Sulfur replacing oxygen at the prismatic stacking fault on the (11$\bar{2}$0) plane in ZnO (zinc(II) oxide) [#186] (R = 1/2[1$\bar{1}$01], q = 0) was studied in r²SCAN (remark: not checked against measurements), where its ΔE$_{seg}$ (site adjacent to the fault plane, nearest position, negative = segregation favored) equals -0.127 eV.

Within HSE06 on r2SCAN geometries, As on Al's site at the I1 stacking fault on (0001) in AlN [P63mc] (charge 0) (remark: not checked against measurements; a lower structure may be missing) is found to have a ΔE$_{seg}$ (site adjacent to the fault plane, nearest position, negative = segregation favored) of -0.276 eV.

Within r²SCAN, substitutional Mg on the Mo site at the maximum of the generalized stacking fault energy (GSFE) curve for 1/2[11$\bar{1}$] slip on the (112) plane in Mo (molybdenum) [#229] (remark: not checked against measurements) is found to have a ΔE$_{seg}$ (site adjacent to the fault plane, nearest position, negative = segregation favored) of -0.432 eV.

Within RPBE on r2SCAN geometries, substitutional Re on the Au site at the maximum of the generalized stacking fault energy (GSFE) curve for 1/6[11$\bar{2}$] slip on the (111) plane in Au (gold) [#225] (remark: not checked against measurements) is found to have a ΔE$_{seg}$ (site adjacent to the fault plane, nearest position, negative = segregation favored) of 0.110 eV and an E$_{seg}$ at the most stable site near the fault, negative for binding of 0.008 eV.